| formula | symmetry | system | theory | result |
|---|---|---|---|---|
| Li$_2$SrZrF$_8$ | I-4, no. 82 | - | Boltzmann equation in r²SCAN | average κ$_L$ (r2SCAN, 300 K) 2.54 W m-1 K-1 |
| RbScO2 | P63/mmc | temperature: 300 | Boltzmann equation in r²SCAN | average κ$_L$ (r2SCAN, 300 K) 9 W m-1 K-1; 300 K lattice thermal conductivity (LTC) in the lowest-κ direction from r2SCAN Boltzmann transport calculations 7.15 W m-1 K-1; highest-to-lowest directional ratio of lattice thermal conductivity κ$_l$ at 300 K obtained by solving the BTE with r2SCAN force constants 1.39; r2SCAN BTE mode-averaged phonon linewidth normalized by frequency at 300 K 2.4 %; relative coherence contribution to the lattice thermal conductivity at 300 K (BTE, r2SCAN) 2 % |
| LiNbO3-type zinc metatitanate | R3c, no. 161 | - | Boltzmann equation in r²SCAN | average κ$_L$ (r2SCAN, 300 K) 5.3 W m-1 K-1 |
| Rb$_2$PoO$_3$ | P2$_1$/c, no. 14 | temperature: 300 | Boltzmann equation in r²SCAN | average κ$_L$ (r2SCAN, 300 K) 0.94 W m-1 K-1; 300 K lattice thermal conductivity (LTC) in the lowest-κ direction from r2SCAN Boltzmann transport calculations 0.77 W m-1 K-1; highest-to-lowest directional ratio of lattice thermal conductivity κ$_l$ at 300 K obtained by solving the BTE with r2SCAN force constants 1.38; r2SCAN BTE mode-averaged phonon linewidth normalized by frequency at 300 K 4.9 %; relative coherence contribution to the lattice thermal conductivity at 300 K (BTE, r2SCAN) 20 % |
| Li4ZnWN4 | Pmmn | temperature: 300 | Boltzmann equation in r²SCAN | average κ$_L$ (r2SCAN, 300 K) 9.9 W m-1 K-1; 300 K lattice thermal conductivity (LTC) in the lowest-κ direction from r2SCAN Boltzmann transport calculations 7.29 W m-1 K-1; highest-to-lowest directional ratio of lattice thermal conductivity κ$_l$ at 300 K obtained by solving the BTE with r2SCAN force constants 1.59; r2SCAN BTE mode-averaged phonon linewidth normalized by frequency at 300 K 1.7 %; relative coherence contribution to the lattice thermal conductivity at 300 K (BTE, r2SCAN) 3 % |
| TlAl$_3$(BO$_3$)$_4$ | R32, no. 155 | temperature: 300 | Boltzmann equation in r²SCAN | average κ$_L$ (r2SCAN, 300 K) 9.7 W m-1 K-1; 300 K lattice thermal conductivity (LTC) in the lowest-κ direction from r2SCAN Boltzmann transport calculations 9.62 W m-1 K-1; highest-to-lowest directional ratio of lattice thermal conductivity κ$_l$ at 300 K obtained by solving the BTE with r2SCAN force constants 1.02; r2SCAN BTE mode-averaged phonon linewidth normalized by frequency at 300 K 1.0 %; relative coherence contribution to the lattice thermal conductivity at 300 K (BTE, r2SCAN) 6 % |
| NaLi2PS4 | Pna21 | temperature: 300 | Boltzmann equation in r²SCAN | average κ$_L$ (r2SCAN, 300 K) 0.91 W m-1 K-1; 300 K lattice thermal conductivity (LTC) in the lowest-κ direction from r2SCAN Boltzmann transport calculations 0.77 W m-1 K-1; highest-to-lowest directional ratio of lattice thermal conductivity κ$_l$ at 300 K obtained by solving the BTE with r2SCAN force constants 1.54; r2SCAN BTE mode-averaged phonon linewidth normalized by frequency at 300 K 4.6 %; relative coherence contribution to the lattice thermal conductivity at 300 K (BTE, r2SCAN) 28 % |
| LaNbO4 | P21/c | temperature: 300 | Boltzmann equation in r²SCAN | average κ$_L$ (r2SCAN, 300 K) 2.97 W m-1 K-1; 300 K lattice thermal conductivity (LTC) in the lowest-κ direction from r2SCAN Boltzmann transport calculations 2.32 W m-1 K-1; highest-to-lowest directional ratio of lattice thermal conductivity κ$_l$ at 300 K obtained by solving the BTE with r2SCAN force constants 1.55; r2SCAN average phonon linewidth-to-frequency ratio at 300 K 2.7 %; relative coherence contribution to the lattice thermal conductivity at 300 K (BTE, r2SCAN) 18 % |
| Na$_2$Zn(CO$_3$)$_2$ | R-3, no. 148 | - | Boltzmann equation in r²SCAN | average κ$_L$ (r2SCAN, 300 K) 2.61 W m-1 K-1 |
| Cu$_2$GaAlS$_4$ | I-4, no. 82 | - | Boltzmann equation in r²SCAN | average κ$_L$ (r2SCAN, 300 K) 8 W m-1 K-1 |
| Na$_2$LiAlF$_6$ | P2$_1$/c, no. 14 | temperature: 300 | Boltzmann equation in r²SCAN | average κ$_L$ (r2SCAN, 300 K) 2.24 W m-1 K-1; 300 K lattice thermal conductivity (LTC) in the lowest-κ direction from r2SCAN Boltzmann transport calculations 2.11 W m-1 K-1; highest-to-lowest directional ratio of lattice thermal conductivity κ$_l$ at 300 K obtained by solving the BTE with r2SCAN force constants 1.17; r2SCAN BTE mode-averaged phonon linewidth normalized by frequency at 300 K 5.3 %; relative coherence contribution to the lattice thermal conductivity at 300 K (BTE, r2SCAN) 26 % |
| LiAlP$_2$S$_6$ | Fdd2, no. 43 | temperature: 300 | Boltzmann equation in r²SCAN | average κ$_L$ (r2SCAN, 300 K) 1.19 W m-1 K-1; 300 K lattice thermal conductivity (LTC) in the lowest-κ direction from r2SCAN Boltzmann transport calculations 0.74 W m-1 K-1; highest-to-lowest directional ratio of lattice thermal conductivity κ$_l$ at 300 K obtained by solving the BTE with r2SCAN force constants 2.12; r2SCAN BTE mode-averaged phonon linewidth normalized by frequency at 300 K 7.2 %; relative coherence contribution to the lattice thermal conductivity at 300 K (BTE, r2SCAN) 28 % |